DFT results

Task: estimate the HSE06+D3(BJ) result for monoclinic AgGaP2Se6 (C2).
Answer: hole mass (harmonic mean over directions) 0.546 m_e, shear modulus (Hill average) 19.80 GPa, Young's modulus (Hill average) 50.22 GPa, highest zone-centre vibration of the computed cell 497.3 cm⁻¹ and Poisson's ratio (Hill average) 0.268

Q: What does LDA give for SrCO3 (Imm2) (remark: doubtful)?
A: The hole mass (harmonic mean over directions) is 3.528 m_e.

Task: estimate the r2SCAN result for cubic LiHfPtIn (F-43m).
Answer: hole mass (harmonic mean over directions) 0.543 m_e

Task: estimate the PBEsol result for tetragonal BaRaSe2 (P4/mmm) (SL with (m, n) = (1, 1)) (remark: doubtful).
Answer: hole mass (harmonic mean over directions) 0.449 m_e

Q: What does LDA give for rhombohedral CsScS2 (R-3m)?
A: The hole mass (harmonic mean over directions) is 0.461 m_e, the shear modulus (Hill average) is 35.23 GPa, the Young's modulus (Hill average) is 88.11 GPa, the elastic constant C11 is 101.8 GPa and the elastic constant C12 is 30.23 GPa.

Task: estimate the PBEsol result for tetragonal lithium thiogallate (LiGaS2) (I-42d).
Answer: hole mass (harmonic mean over directions) 0.582 m_e, shear modulus (Hill average) 21.60 GPa, Young's modulus (Hill average) 56.19 GPa, elastic constant C11 66.18 GPa and elastic constant C12 30.61 GPa

Q: What does HSE06 give for tetragonal Cd2SnSiP4 (I-42m) (remark: doubtful)?
A: The hole mass (harmonic mean over directions) is 0.234 m_e.

Task: estimate the mTASK result for B6P2AsSb3 (P3m1).
Answer: hole mass (harmonic mean over directions) 0.224 m_e

Task: estimate the MS2 result for Na2LaBiTe4 (P2/m).
Answer: hole mass (harmonic mean over directions) 0.380 m_e

Task: estimate the LDA result for monoclinic NaAgO2 (C2/c).
Answer: hole mass (harmonic mean over directions) 2.582 m_e, shear modulus (Hill average) 18.71 GPa, Young's modulus (Hill average) 49.61 GPa, Poisson's ratio (Hill average) 0.326 and longitudinal speed of sound in a polycrystal 3.861 km/s

Task: estimate the LDA result for triclinic ZnAlCl4 (P-1) (remark: doubtful).
Answer: hole mass (harmonic mean over directions) 3.901 m_e

Q: What does MGGAC give for rhombohedral NiWF6 (R-3) (remark: doubtful)?
A: The hole mass (harmonic mean over directions) is 5.221 m_e.